formula  space group  case  functional  remark  result
Ir6CoNi  C2/m  -  DFT (r2SCAN)  -  density of states within about 0.4 eV of the Fermi level 0.934 states/eV per atom; spin polarisation near the Fermi level -14.90 %; largest spin moment on one atom 1.931 μB
Ti5Nb5Si6  #38  -  DFT-PBEsol  -  density of states within about 0.4 eV of the Fermi level 0.786 states/eV per atom
NbPtCu4  #216  -  r²SCAN+SOC  -  density of states within about 0.4 eV of the Fermi level 0.462 states/eV per atom
RbO8  #123  neutral Rb_i center, supercell size: 36 atoms  HSE06+D3(BJ)  -  density of states within about 0.4 eV of the Fermi level 0.312 states/eV per atom
Ti5C3P2  #166  B_C center (site 1 of 2), on 1 of 12 sublattice sites  r²SCAN+D3(BJ)-ATM  -  density of states within about 0.4 eV of the Fermi level 0.396 states/eV per atom
MoCr2  #227  -  DFT-PBEsol  -  density of states within about 0.4 eV of the Fermi level 1.338 states/eV per atom
Ca2Pt3Cu  #166  -  hybrid DFT (HSE06)  -  density of states within about 0.4 eV of the Fermi level 0.385 states/eV per atom; shear modulus (Hill average) 50.95 GPa; Young's modulus (Hill average) 133.9 GPa; elastic constant C11 209.3 GPa; elastic constant C12 94.63 GPa; elastic constant C13 69.13 GPa
Y8P4Se3  #12  neutral V_P center (site 3 of 3), supercell size: 30 atoms  v2-sregTM  -  density of states within about 0.4 eV of the Fermi level 0.425 states/eV per atom
SrMgGaGe2  #119  neutral Mg_Ga center, supercell size: 25 atoms  rev-vdW-DF2  -  density of states within about 0.4 eV of the Fermi level 0.351 states/eV per atom
CoPdNi2  #119  neutral V_Ni center (site 1 of 2), supercell size: 32 atoms  DFT-PBEsol  -  density of states within about 0.4 eV of the Fermi level 1.331 states/eV per atom; spin polarisation near the Fermi level -63.92 %; net spin moment of the cell 26.38 μB; largest spin moment on one atom 1.878 μB
Ti3FeIr2  P4/mmm  Mg substituting for Ti (13-fold site), 16.7% Mg  DFT (LDA)  -  density of states within about 0.4 eV of the Fermi level 0.698 states/eV per atom
TaMo2  #139  -  vdW-DF-cx  -  density of states within about 0.4 eV of the Fermi level 0.482 states/eV per atom
Cr23C6  #225  Be_Cr center (12-fold site), on 1 of 23 sublattice sites  DFT (LDA)  -  density of states within about 0.4 eV of the Fermi level 0.856 states/eV per atom
Y2ScAs2  #127  Sb_As center, on 1 of 12 sublattice sites  DFT-PBEsol  -  density of states within about 0.4 eV of the Fermi level 0.747 states/eV per atom
epsilon-tricobalt nitride  -  -  hybrid DFT (HSE06)  -  density of states within about 0.4 eV of the Fermi level 0.287 states/eV per atom; spin polarisation near the Fermi level 49.46 %; largest spin moment on one atom 1.766 μB
LaPdAuSn2  P4/nmm  neutral Au vacancy, 30-atom cell  HSEsol  -  density of states within about 0.4 eV of the Fermi level 0.373 states/eV per atom
SnSi15  #156  neutral V_Si center (site 8 of 15), supercell size: 64 atoms  DFT (r2SCAN)  -  density of states within about 0.4 eV of the Fermi level 0.088 states/eV per atom
Nb3HfV2GeSi2  Amm2  -  DFT (r2SCAN)  -  density of states within about 0.4 eV of the Fermi level 0.529 states/eV per atom; spin polarisation near the Fermi level 28.86 %; largest spin moment on one atom 1.392 μB; energy of mixing from Nb3Hf3GeSi2 and Nb3V3GeSi2 in the P-62m structure 39.91 meV/atom
Hf3Zr3CoSb2  #189  Sc_Hf center, with 16.7% scandium  DFT-PBEsol  -  density of states within about 0.4 eV of the Fermi level 0.867 states/eV per atom
NpOS  #129  -  AM05+U  doubtful  density of states within about 0.4 eV of the Fermi level 0.776 states/eV per atom; spin polarisation near the Fermi level 89.23 %
Hf3TaSb4  #146  -  r²SCAN+SOC  -  density of states within about 0.4 eV of the Fermi level 0.361 states/eV per atom
Ru5Ni3  #187  Ag_Ru center (site 2 of 3), with 5% silver  optB86b-vdW  -  density of states within about 0.4 eV of the Fermi level 1.274 states/eV per atom
YPd3Al2  #194  -  r²SCAN+SOC  -  density of states within about 0.4 eV of the Fermi level 0.414 states/eV per atom
Mg2ZrIr3  #10  -  DFT-PBEsol  -  density of states within about 0.4 eV of the Fermi level 0.314 states/eV per atom